Q: What does DFT (r2SCAN) give for rhombohedral AlIrF6 (space group R-3, no. 148)?
A: The lattice parameter a is 4.876 Å and the length of lattice vector c is 13.16 Å.

Task: estimate the hybrid DFT (HSE06) result for a Ba dopant on a Ra site (Ba_Ra) in tetragonal ZnRaPF (space group P4/nmm, no. 129) (12.5% Ba doping).
Answer: lattice parameter a 4.209 Å, length of lattice vector c 9.750 Å, mean distance between the dopant and its 4 nearest neighbours 2.624 Å and ΔV/V (per-atom volumes) -0.676 %

Measurements on Pt3Si (I4/mcm) find a = 5.46, c = 7.86 Å (U3Si type). Measurements on Pt3Si (α, low-temperature, GePt3 type, C2/m) find a density of 17.56 g/cm³.
Q: What does DFT (r2SCAN) give for tetragonal Pt3Si (space group I4/mcm, no. 140)?
A: The lattice parameter a is 5.489 Å, the length of lattice vector c is 7.823 Å, the density ρ is 17.29 g/cc, the mean nearest-neighbour (NN) spacing is 2.492 Å and the Si–neighbour distance averaged over the 12 closest atoms is 2.769 Å.

Q: What does DFT (r2SCAN) give for a W dopant on a Mo site (W_Mo) (site 1 of 2) in triclinic Mo2Hg2O7 (space group P-1, no. 2) (substituted fraction x = 1/8)?
A: The lattice parameter a is 7.084 Å, the unit-cell parameter b is 7.180 Å, the length of lattice vector c is 8.194 Å, the mean distance between the dopant and its 4 nearest neighbours is 1.828 Å and the ΔV/V (per-atom volumes) is 0.030 %.

Q: What does DFT (r2SCAN) give for a Zn dopant on an In site (Zn_In) (3-fold site) in hexagonal In5Ba3 (space group P63/mmc, no. 194) (substituted fraction x = 1/20)?
A: The lattice parameter a is 6.411 Å, the length of lattice vector c is 15.24 Å, the mean distance between the dopant and its 3 nearest neighbours is 2.783 Å and the ΔV/V (per-atom volumes) is -0.646 %.

Q: What does r2SCAN+rVV10 give for monoclinic Pb6S4SeTe (space group Cm, no. 8)?
A: The lattice parameter a is 14.78 Å, the unit-cell parameter b is 4.209 Å and the length of lattice vector c is 12.82 Å.

Q: What does rev-vdW-DF2 give for monoclinic Sb2Te5 (space group C2/m, no. 12) (remark: doubtful)?
A: The lattice parameter a is 14.83 Å, the length of lattice vector c is 8.877 Å and the mean nearest-neighbour (NN) spacing is 2.959 Å.

Q: What does DFT (r2SCAN) give for orthorhombic Pb2Si2GeC3 (space group Amm2, no. 38)?
A: The lattice parameter a is 3.280 Å, the unit-cell parameter b is 7.763 Å, the length of lattice vector c is 10.68 Å, the density ρ is 7.074 g/cc, the mean nearest-neighbour (NN) spacing is 2.045 Å and the Ge–neighbour distance averaged over the 4 closest atoms is 2.330 Å.

Q: What does hybrid DFT (HSE06) give for MgBeCd2Te4 (space group Cm)?
A: The lattice parameter a is 14.78 Å, the unit-cell parameter b is 4.424 Å, the length of lattice vector c is 7.781 Å, the density ρ is 5.086 g/cc, the mean nearest-neighbour (NN) spacing is 2.635 Å and the β (conventional cell) is 99.38 deg.

Q: What does DFT-PBEsol give for an Al dopant on a Ga site (Al_Ga) in orthorhombic GaInBa2O5 (space group Ima2, no. 46) (substituted fraction x = 1/4)?
A: The lattice parameter a is 15.38 Å, the unit-cell parameter b is 6.112 Å, the length of lattice vector c is 5.897 Å, the mean distance between the dopant and its 4 nearest neighbours is 1.773 Å and the ΔV/V (per-atom volumes) is -0.783 %.

Q: What does DFT (r2SCAN) give for a Ga dopant on a Mg site (Ga_Mg) in hexagonal CuMgP (space group P63/mmc, no. 194) (25% Ga doping)?
A: The lattice parameter a is 3.883 Å, the length of lattice vector c is 7.300 Å, the mean distance between the dopant and its 12 nearest neighbours is 2.985 Å and the ΔV/V (per-atom volumes) is 2.702 %.

Task: estimate the DFT (r2SCAN) result for Cu substituting for Mg in MgCdZn2Se4 (space group I-42m) (1 in 5).
Answer: lattice parameter a 5.792 Å, length of lattice vector c 11.80 Å, mean distance between the dopant and its 4 nearest neighbours 2.422 Å and ΔV/V (per-atom volumes) -1.188 %

Q: What does DFT (r2SCAN) give for rhombohedral Y8SiAs4S3 (space group R-3m, no. 166)?
A: The lattice parameter a is 8.107 Å and the length of lattice vector c is 19.81 Å.

Q: What does DFT (r2SCAN) give for Mg substituting for Ir in Nb3Ir (space group Pm-3n) (1 in 8)?
A: The lattice parameter a is 5.162 Å, the mean distance between the dopant and its 12 nearest neighbours is 2.924 Å and the ΔV/V (per-atom volumes) is 0.724 %.

Q: What does DFT (r2SCAN) give for rhombohedral PtCoIr2 (space group R3m, no. 160)?
A: The lattice parameter a is 2.703 Å and the length of lattice vector c is 26.18 Å.

Task: estimate the DFT (r2SCAN) result for Co substituting for Ir in Zr3Ir (space group C2) (1 in 8).
Answer: lattice parameter a 12.18 Å, unit-cell parameter b 10.71 Å, length of lattice vector c 5.715 Å, mean distance between the dopant and its 8 nearest neighbours 2.749 Å and ΔV/V (per-atom volumes) -0.735 %

Task: estimate the DFT (r2SCAN) result for Mn substituting for Cd (site 2 of 4) in Mg2Cd4S5Se (space group Cm) (1 in 12).
Answer: lattice parameter a 15.21 Å, unit-cell parameter b 4.140 Å, length of lattice vector c 9.804 Å, mean distance between the dopant and its 4 nearest neighbours 2.467 Å and ΔV/V (per-atom volumes) -0.767 %

Q: What does DFT-PBEsol give for rhombohedral Au3RbSi (space group R3m, no. 160)?
A: The lattice parameter a is 6.783 Å, the length of lattice vector c is 8.542 Å, the density ρ is 10.31 g/cc, the mean nearest-neighbour (NN) spacing is 2.618 Å and the shortest interatomic distance d_min is 2.420 Å.

Task: estimate the DFT (r2SCAN) result for an Ir dopant on a vanadium site (Ir_V) in ilmenite-type VCuO3 (space group R-3, no. 148) (substituted fraction x = 1/8).
Answer: lattice parameter a 4.938 Å, length of lattice vector c 14.11 Å, mean distance between the dopant and its 3 nearest neighbours 1.995 Å and ΔV/V (per-atom volumes) 0.718 %

Task: estimate the DFT (r2SCAN) result for a Ga dopant on a Hg site (Ga_Hg) in cubic HgCd3S4 (space group P-43m, no. 215) (substituted fraction x = 1/4).
Answer: lattice parameter a 5.885 Å, mean distance between the dopant and its 4 nearest neighbours 2.324 Å and ΔV/V (per-atom volumes) -0.575 %

Task: estimate the DFT (r2SCAN) result for orthorhombic MoY3C3 (space group Cmcm, no. 63).
Answer: lattice parameter a 8.826 Å, unit-cell parameter b 10.57 Å and length of lattice vector c 5.156 Å

Q: What does DFT-PBEsol give for an Au dopant on a Co site (Au_Co) (site 1 of 2) in rhombohedral Cu4AgCo2 (space group R3m, no. 160) (25% Au doping)?
A: The lattice parameter a is 2.618 Å, the length of lattice vector c is 44.30 Å, the mean distance between the dopant and its 12 nearest neighbours is 2.684 Å and the ΔV/V (per-atom volumes) is 4.865 %.

Task: estimate the DFT (r2SCAN) result for Mn substituting for Co (site 1 of 2) in FeCo3Ni12 (space group P4/mmm) (8.33% Mn).
Answer: lattice parameter a 3.498 Å, length of lattice vector c 14.02 Å, mean distance between the dopant and its 12 nearest neighbours 2.492 Å and ΔV/V (per-atom volumes) 0.295 %

Task: estimate the hybrid DFT (HSE06) result for monoclinic Ga4CdP4Se (space group Cm, no. 8).
Answer: lattice parameter a 6.774 Å, unit-cell parameter b 3.913 Å, length of lattice vector c 16.55 Å, density ρ 4.541 g/cc, mean nearest-neighbour (NN) spacing 2.395 Å and Se–neighbour distance averaged over the 4 closest atoms 2.570 Å